AgIn$_{2}$Sn$_{2}$ (Fmm2), under an applied pressure of 4 GPa | TPSS | volume per atom: 23.0 Å^3/atom
CuNi$_{4}$GaSe$_{8}$ (F$\bar{4}$3m), (110) in-plane biaxial strain of +1.5% | LDA | calculated E$_{g}$: 0.00 eV
LiInSe$_{2}$ (lithium indium diselenide) (Pna2$_{1}$), (010) in-plane biaxial strain of -1% | PBEsol | harmonic average of the effective mass of holes over crystal directions: 0.473 mₑ | energy relative to the unstrained structure: 0.922 meV per atom | average of the two in-plane principal stresses (tension taken as positive): -0.518 GPa
SbFeNAs (R3m) | LAK (remark: doubtful: it includes the strain energy of another functional's geometry) | formation enthalpy: 0.73 eV per atom